Simulation summary

According to r2SCAN+rVV10 + harmonic transition-state theory on rescaled r2SCAN geometries and vibrations, bromine hopping between interstitial positions in titanium monosilicide in Pnma (parallel to [010], the direction of highest diffusivity, at equilibrium Br replaces one Si and pushes it off its site) (remark: not checked against measurements; the lowest interstitial has a host atom off its site, which may take a high barrier to reach; in the undisturbed crystal it would dissolve less, bind to vacancies more strongly and perhaps move faster; the small cell strains the interstitial, raising its energy; the small cell strains the saddle, raising its energy; one saddle of the network is mostly a move of host atoms, with an assumed prefactor; most of the impurity would be trapped at vacancies, so a measured diffusivity would be lower; reaching this path from the most stable site may cost more) has a log10 of the diffusivity in m²/s (100 °C) of -27.3, a log10 of the diffusivity in m²/s (400 °C) of -18.3, a log10 of the diffusivity in m²/s (800 °C) of -14.1, an activation energy of diffusion (Arrhenius slope at 400 °C) of 1.49 eV and a log10 of the diffusion prefactor D0 in m²/s (400 °C) of -7.1.
At the RPBE + harmonic transition-state theory on rescaled r2SCAN geometries and vibrations level, H migration by the interstitial mechanism in TiTaN2 in I41/amd (no tunneling, in the fastest direction, within the (001) plane) (remark: not checked against measurements; the real crystal is probably full of vacancies, unlike this ideal one; most of the impurity would be trapped at vacancies, so a measured diffusivity would be lower) shows a log10 of the diffusivity in m²/s (100 °C) of -15.1, a log10 of the diffusivity in m²/s (400 °C) of -11.2, a log10 of the diffusivity in m²/s (800 °C) of -9.4, an activation energy of diffusion (Arrhenius slope at 400 °C) of 0.65 eV and a log10 of the diffusion prefactor D0 in m²/s (400 °C) of -6.4.